Compound, System, Theory, Remark, Equilibrium charge state for EF = E_VBM of 4H-SiC [e], "q(EF = EC), 4H-SiC [e]"
interstitial O near the interfaces of SiO2 on 4H-SiC(0001) and (000-1), "Si-face 4H-SiC(0001)/SiO2 interface 1, 7.2 Å on the 4H-SiC side, 1 C + 2 Si coordination for charge +2, 4 Si coordination for charge -2", HISS, one site in one model; shallow levels aren't counted; its depth differs with its charge, 1, -2